| crystal | case | theory | remark | result |
|---|---|---|---|---|
| amorphous indium gallium zinc oxide with an atomic ratio of In:Ga:Zn = 1:4:1 | Ga atom (bonded to 4 O; to 5 O without the defect; 2.05 Å from the defect) at an O vacancy (charge +2; the missing O was bonded to 2 Ga and 1 Zn; nearest metals Ga at 2.0 Å, Ga at 2.3 Å, Ga at 2.6 Å, Zn at 2.7 Å and In at 3.4 Å) | HSE06 on r2SCAN geometries | such values missed their lab check; a learned potential made the glass; includes a lasting rearrangement of the glass | ⁷¹Ga quadrupolar coupling constant C_Q 25.8 MHz |
| amorphous Ga-Zn oxide (Ga:Zn = 1:1) | Ga atom (bonded to 4 O at 1.81 to 1.93 Å), defect-free, quenched sample 8 | r2SCAN with semicore states | such values missed their lab check; a learned potential made the glass; the sign means little, as η is near 1 | ⁷¹Ga quadrupolar coupling constant C_Q 13.7 MHz |
| a-InGaO (In:Ga = 1:5) | Ga atom (with a share of the trapped electrons; neighbours O at 1.89, 1.95 and 1.97 Å; nearest metal Ga at 2.52 Å; 1.97 Å from the defect) at an O vacancy holding one H (charge -1; as H on metal; the missing O was bonded to 1 In and 2 Ga; nearest metals Ga at 1.3 Å, Ga at 2.0 Å, In at 2.2 Å, Ga at 3.5 Å and Ga at 3.6 Å) | HSE06 on r2SCAN geometries | such values missed their lab check; a learned potential made the glass; metals trap two of the electrons, and in HSE06 such forms are almost never as stable as charge +1; the sign means little, as η is near 1 | ⁷¹Ga quadrupolar coupling constant C_Q -30.7 MHz; EFG asymmetry parameter η 0.91 |
| a-GaZnO (Ga:Zn = 2:1) | Ga atom (bonded to 4 O at 1.82 to 1.90 Å) (the higher in coupling of 2 such), defect-free, quenched sample 4 | r2SCAN with semicore states | such values missed their lab check; a learned potential made the glass | ⁷¹Ga quadrupolar coupling constant C_Q -17.7 MHz |
| amorphous form of Ga2O3 | Ga atom (bonded to 4 O; 3.69 Å from the defect) at an O vacancy with one H 2.5 Å away (charge -1; as H on metal; the missing O was bonded to 3 Ga; the metals nearest to the vacant site are Ga at 1.1 Å, Ga at 1.6 Å, Ga at 2.5 Å, Ga at 3.1 Å and Ga at 3.4 Å) | HSE06 on r2SCAN geometries | such values missed their lab check; a learned potential made the glass; metals trap two of the electrons | ⁷¹Ga quadrupolar coupling constant C_Q 33.0 MHz |
| amorphous In-Ga oxide (In:Ga = 1:2) | Ga atom (bonded to 5 O; 2.11 Å from the defect) at an O vacancy (charge +2; the missing O was bonded to 2 In and 1 Ga; nearest metals Ga at 2.1 Å, In at 2.2 Å, In at 2.4 Å, Ga at 2.9 Å and Ga at 3.4 Å) | DFT-r2SCAN | such values missed their lab check; a learned potential made the glass; the sign means little, as η is near 1 | ⁷¹Ga quadrupolar coupling constant C_Q 7.1 MHz; EFG asymmetry parameter η 0.91 |
| a-GaZnO (Ga:Zn = 5:1) | Ga atom (bonded to 5 O at 1.85 to 2.21 Å), defect-free, quenched sample 5 | r2SCAN with semicore states | such values missed their lab check; a learned potential made the glass | ⁷¹Ga quadrupolar coupling constant C_Q -24.5 MHz |
| amorphous In-Ga-Zn oxide (In:Ga:Zn = 2:3:1) | Ga atom (bonded to 4 O at 1.83 to 1.88 Å) (the highest in coupling of 5 such), defect-free, quenched sample 3 | r2SCAN with semicore states | such values missed their lab check; a learned potential made the glass | ⁷¹Ga quadrupolar coupling constant C_Q 19.2 MHz |
| a-InGaO (In:Ga = 1:1) | Ga atom (neighbours O at 1.86, 1.87, 2.00 and 2.03 Å; H at 1.65 Å; nearest metal In at 3.05 Å; 1.65 Å from the defect) at an O vacancy holding one H (charge +1; as H on metal; the missing O was bonded to 1 In and 2 Ga; nearest metals Ga at 1.9 Å, In at 2.2 Å, Ga at 2.4 Å, Ga at 2.9 Å and Ga at 3.5 Å) | HSE06 on r2SCAN geometries | such values missed their lab check; a learned potential made the glass | ⁷¹Ga quadrupolar coupling constant C_Q 19.9 MHz; EFG asymmetry parameter η 0.75 |
| amorphous Ga-Zn oxide (Ga:Zn = 1:2) | Ga atom (with a share of the trapped electrons; neighbours O at 1.84, 1.89 and 1.96 Å; nearest metal Zn at 2.52 Å; 1.59 Å from the defect) at an O vacancy holding one H (charge -1; as H on metal; the missing O was bonded to 1 Ga and 2 Zn; nearest metals Zn at 1.4 Å, Ga at 1.6 Å, Zn at 2.3 Å, Zn at 3.2 Å and Zn at 3.3 Å) | HSE06 on r2SCAN geometries | such values missed their lab check; a learned potential made the glass; metals trap two of the electrons, and in HSE06 such forms are almost never as stable as charge +1 | ⁷¹Ga quadrupolar coupling constant C_Q -23.2 MHz; EFG asymmetry parameter η 0.78 |
| amorphous indium gallium zinc oxide with an atomic ratio of In:Ga:Zn = 3:2:1 | Ga atom (bonded to 4 O at 1.82 to 1.89 Å), defect-free, quenched sample 8 | LAK on r2SCAN geometries | such values missed their lab check; a learned potential made the glass | ⁷¹Ga quadrupolar coupling constant C_Q 10.6 MHz |
| amorphous indium gallium zinc oxide with an atomic ratio of In:Ga:Zn = 2:1:2 | Ga atom (neighbours O at 1.81, 1.82 and 1.93 Å; H at 1.60 Å; nearest metal Ga at 3.05 Å; 1.6 Å from the defect) at an O vacancy holding one H (charge +1; as H on metal; the missing O was bonded to 1 In, 1 Ga and 1 Zn; nearest metals Ga at 1.7 Å, In at 2.3 Å, Zn at 2.4 Å, In at 3.3 Å and Zn at 3.3 Å) | LAK on r2SCAN geometries | such values missed their lab check; a learned potential made the glass | ⁷¹Ga quadrupolar coupling constant C_Q 23.7 MHz; EFG asymmetry parameter η 0.48 |